DFT results

| Compound | Symmetry | Theory | Computed energy band gap [eV] |
|---|---|---|---|
| KBiHf2O6 | Amm2 | HSE06 | 5.1 |